crystal; space group; system; theory; remark; distance between Cl and its nearest neighbor Ge in the -3 charge state [Å]
cristobalite-like germanium(IV) selenide; #122; point defect Clᵢ; DD-RSH-CAM; this charge state isn't settled; 2.31